crystal	system	theory	remark	log10 of the equilibrium fractional coverage by the intact molecule, ignoring reactions (250 °C)
amorphous TiO<sub>2</sub> with 4.1 OH per 100 Å² of surface	bis(ethylcyclopentadienyl)ruthenium adsorbed on a full inhibitor layer of aniline (bound by aniline + OH* → C6H6N* + H2O; 2.7 per nm²), at a gas pressure of 10 Pa, in a 1.46 nm² simulation cell	transition-state theory on r2SCAN+rVV10	not checked against measurements; one patch of a glass that a learned potential made; with estimated vibrations	-4.6